First-principles data

HfSe2Br2 (C2/m)
functional: HSE06+D3
mean bond length between the Hf site and its 8 nearest neighbours: 2.731 Å